DFT results

Task: estimate the DFT-r2SCAN result for tetragonal CsMn2P2 in I4/mmm.
Answer: unscreened Drude plasma energy 1.62 eV, lowest principal unscreened plasma frequency 0.57 eV, solar absorptance αs (opaque) 70 %, luminous transmittance of a 10 nm thick film 56 % and mean imaginary part of the interband dielectric function from 800 to 2500 nm 4.1